Computed values

Au [Fm-3m], Mn on Au's site at the 1/2⟨110⟩ edge dislocation, Burgers vector 1/2⟨110⟩, line along ⟨112⟩, glide plane (111), one defect per 10.0 Å of line by RPBE on PBEsol geometries (remark: the same calculation in r2SCAN missed its lab check in other metals; only the best place tried, as it's hardly bound or is repelled) → binding energy to the dislocation (positive = attractive) 0.03 eV
GaSb [F-43m], O_Sb at the Sb core of the 30° Shockley partial dislocation, Burgers vector 1/6⟨112⟩, line along ⟨110⟩, glide plane (111), core structure: glide set, with its core atoms paired along the line, one defect per 17.3 Å of line by r2SCAN (remark: this method missed its lab check in Si; includes the potential of a charged line, which depends on the cell) → segregation energy to the dislocation with E_F at VBM + 0.09 eV, sign chosen so that positive means attraction 1.29 eV, segregation energy to the dislocation with E_F at VBM + 0.36 eV, sign chosen so that positive means attraction 1.44 eV